Computed values

- 2H-aluminum nitride, substitutional carbon on the nitrogen site neighboring a vacant aluminum site (C(N)–Va(Al)), charge -1, spin 1/2, about Cs symmetry, nucleus: Al with 3 N at 1.87 to 1.92 Å and 1 C at 1.94 Å, 3.12 Å from the atom with the most spin: DD-PBE0 on HSE06 geometries (remark: this charge is never the stable one) quadrupole coupling eQVzz/h of ²⁷Al 5.56 MHz, net spin on the atom (in its Voronoi cell) 0.000 electrons
- α-Al2O3 [R-3c], C on Al's site next to N on O's site, charge -1, spin 1/2, about C1 symmetry, nucleus: Al with 5 O at 1.87 to 1.99 Å and 1 N at 2.01 Å, 2.87 Å from the atom with the most spin: HSE06 (remark: this charge is never the stable one; the sign means little, as η is near 1) quadrupole coupling eQVzz/h of ²⁷Al -3.34 MHz, field-gradient asymmetry η 0.90